crystal  symmetry  system  theory  remark  result
FeRhZr₂  Cmmm, no. 65  -  vdW-DF-cx  -  DOS near EF (about ±0.4 eV) 0.752 states/eV per atom; spin polarization near the Fermi level 25.09 %; maximum atom-resolved spin moment 1.075 μ_B
NbNiRuW  P1̄, no. 2  -  PBEsol  doubtful: the average over energy may be far from the value at the Fermi level itself, and can even change the other way  DOS near EF (about ±0.4 eV) 0.750 states/eV per atom
Cr₂Ir₆MoZn₃  Cmmm, no. 65  -  r2SCAN  -  DOS near EF (about ±0.4 eV) 0.578 states/eV per atom; largest normal-mode wavenumber at the simulation cell's Brillouin-zone center 285.2 1/cm; formation energy referenced to the P4/mmm phases of MoIr₂Zn and CrIr₂Zn 5.162 meV atom⁻¹
Cu₃N₆TiZr₂  C2/m, no. 12  -  HSE06  -  DOS near EF (about ±0.4 eV) 0.423 states/eV per atom
GaPt  Pm3̄m, no. 221  -  vdW-DF3-opt2  -  DOS near EF (about ±0.4 eV) 0.430 states/eV per atom
PdPtS₄  P2₁/c, no. 14  cell parameters taken from PtPdSe₄  rVV10  -  DOS near EF (about ±0.4 eV) 0.229 states/eV per atom
BLaPdRh₂  P4/mmm, no. 123  -  HSE12  -  DOS near EF (about ±0.4 eV) 0.143 states/eV per atom
In4Bi3Sb  I4mm  -  PBEsol  -  DOS near EF (about ±0.4 eV) 0.360 states/eV per atom; largest normal-mode wavenumber at the simulation cell's Brillouin-zone center 129.9 1/cm; formation energy referenced to the P4/nmm phases of InBi and InSb 2.457 meV atom⁻¹
GaHfNbTi  Cmm2, no. 35  -  BEEF-vdW  -  DOS near EF (about ±0.4 eV) 1.083 states/eV per atom
Al₂InMg₃Y₆  Immm, no. 71  -  HSE06  -  DOS near EF (about ±0.4 eV) 0.467 states/eV per atom; G_VRH 39.26 GPa; Hill-averaged Young's modulus 95.62 GPa; largest normal-mode wavenumber at the simulation cell's Brillouin-zone center 255.8 1/cm; formation energy referenced to the Fm3̄m phases of MgY₂Al and MgY₂In -1.671 meV atom⁻¹; VRH Poisson's ratio 0.218
Al₄CdSr  Cmmm, no. 65  -  BEEF-vdW  -  DOS near EF (about ±0.4 eV) 0.466 states/eV per atom
AgSe₂Tl  C2/m, no. 12  -  PBEsol  -  DOS near EF (about ±0.4 eV) 0.549 states/eV per atom
Lu2ZrP3  I4/mmm  -  PBEsol  doubtful: it relaxed to a cell whose proportions differ from the given one's by over 8%  DOS near EF (about ±0.4 eV) 0.262 states/eV per atom; largest normal-mode wavenumber at the simulation cell's Brillouin-zone center 325.2 1/cm
ordered AgGe₂Sb₂.₅As₀.₅  Cm, no. 8  -  r2SCAN  -  DOS near EF (about ±0.4 eV) 0.178 states/eV per atom
B₄Ca₂NNi₄O  Cmmm, no. 65  -  PBEsol  -  DOS near EF (about ±0.4 eV) 0.389 states/eV per atom; G_VRH 87.83 GPa; Hill-averaged Young's modulus 227.1 GPa; VRH Poisson's ratio 0.293; polycrystalline longitudinal elastic wave velocity vl 7.580 km/s; transverse acoustic velocity vT in polycrystalline form 4.103 km/s
GaGeMo₆  Pm3̄, no. 200  -  LDA  -  DOS near EF (about ±0.4 eV) 0.449 states/eV per atom; formation energy referenced to the Pm3̄n phases of Mo₃Ge and Mo₃Ga -7.357 meV atom⁻¹
ordered InAs₀.₅Sb₀.₅  C2/m, no. 12  -  r2SCAN  -  DOS near EF (about ±0.4 eV) 0.466 states/eV per atom
HfO₄Ta  I4₁md, no. 109  cell parameters taken from HfVO₄  OFR2  -  DOS near EF (about ±0.4 eV) 0.438 states/eV per atom
Rh₃Ru  Pm3̄m, no. 221  -  HSEsol  -  DOS near EF (about ±0.4 eV) 0.888 states/eV per atom
Sr4Cd4SiGe3  I4mm  on the lattice of Ca4Cd4SiGe3  r2SCAN+SOC  -  DOS near EF (about ±0.4 eV) 0.196 states/eV per atom
AlW  P4/nmm, no. 129  -  r2SCAN+D3(BJ)-ATM  -  DOS near EF (about ±0.4 eV) 0.459 states/eV per atom; Drude ħω_p (rms average over x, y and z) 4.581 eV; unscreened plasma energy in the basal plane 5.184 eV; intraband plasma frequency ωp (E ∥ c) 3.035 eV; direction-averaged ρλ 13.90 10⁻¹⁶ Ω m²; ρλ perpendicular to the c-axis 10.95 10⁻¹⁶ Ω m²
ordered Sc₂Hf₀.₅Ti₀.₅Ir₃  C2/m, no. 12  under biaxial strain of +0.5% in the (100) plane  PBEsol  -  DOS near EF (about ±0.4 eV) 0.482 states/eV per atom; total energy per atom referenced to zero strain 0.790 meV atom⁻¹; average in-plane stress (tensile positive) 1.622 GPa
B₃NiPt₂  C2/m, no. 12  -  HISS  -  DOS near EF (about ±0.4 eV) 0.137 states/eV per atom; formation energy referenced to the R3̄m phases of PtB and NiB -21.75 meV atom⁻¹
Se₆SnTi₂  R3̄, no. 148  -  r2SCAN+D3(BJ)  -  DOS near EF (about ±0.4 eV) 0.257 states/eV per atom; largest normal-mode wavenumber at the simulation cell's Brillouin-zone center 289.9 1/cm